At the r2SCAN+rVV10 level, MoNCl3 [P-1] shows a bulk over shear modulus of 1.92, a longitudinal sound speed of 2.88 km/s, a transverse sound speed of 1.60 km/s, a mean sound speed of 1.78 km/s, a Debye temperature of 183 K and a minimum lattice thermal conductivity of 0.40 W/(m K). At the r2SCAN level, Co$_2$Ir$_3$ [R$\bar{3}$m, rhombohedral] (remark: metallic, and in good metals electrons carry most of the heat) shows a bulk over shear modulus of 1.71, a longitudinal sound speed of 5.50 km/s, a transverse sound speed of 3.16 km/s, a mean sound speed of 3.50 km/s, a Debye temperature of 443 K and a minimum lattice thermal conductivity of 1.2 W/(m K). At the r2SCAN level, NiPd$_4$Pt [C2/m, monoclinic] (remark: metallic, and in good metals electrons carry most of the heat) shows a bulk over shear modulus of 2.98, a longitudinal sound speed of 4.64 km/s, a transverse sound speed of 2.23 km/s, a mean sound speed of 2.51 km/s, a Debye temperature of 306 K and a minimum lattice thermal conductivity of 0.85 W/(m K). According to r2SCAN, CaY$_2$Sn$_9$ [P4/mmm, tetragonal] (remark: metallic, and in good metals electrons carry most of the heat) has a bulk over shear modulus of 2.75, a longitudinal sound speed of 3.55 km/s, a transverse sound speed of 1.75 km/s, a mean sound speed of 1.97 km/s, a Debye temperature of 198 K and a minimum lattice thermal conductivity of 0.45 W/(m K). At the r2SCAN+rVV10 level, Sr$_2$Ca$_2$Sb$_2$O [I4/mmm, tetragonal] shows a bulk over shear modulus of 1.41, a longitudinal sound speed of 4.72 km/s, a transverse sound speed of 2.85 km/s, a mean sound speed of 3.15 km/s, a Debye temperature of 311 K and a minimum lattice thermal conductivity of 0.64 W/(m K). At the r2SCAN level, BiFeSe [Pbca, orthorhombic] (remark: metallic, and in good metals electrons carry most of the heat) shows a bulk over shear modulus of 2.13, a longitudinal sound speed of 3.38 km/s, a transverse sound speed of 1.82 km/s, a mean sound speed of 2.03 km/s, a Debye temperature of 214 K and a minimum lattice thermal conductivity of 0.49 W/(m K). At the r2SCAN level, MgPdCuAl [F$\bar{4}$3m, cubic] (remark: metallic, and in good metals electrons carry most of the heat) shows a bulk over shear modulus of 2.39, a longitudinal sound speed of 5.44 km/s, a transverse sound speed of 2.82 km/s, a mean sound speed of 3.16 km/s, a Debye temperature of 386 K and a minimum lattice thermal conductivity of 1.0 W/(m K). According to r2SCAN, Ti$_5$VPt$_2$ [P$\bar{4}$m2, tetragonal] (remark: metallic, and in good metals electrons carry most of the heat) has a bulk over shear modulus of 2.12, a longitudinal sound speed of 5.40 km/s, a transverse sound speed of 2.91 km/s, a mean sound speed of 3.25 km/s, a Debye temperature of 387 K and a minimum lattice thermal conductivity of 1.0 W/(m K).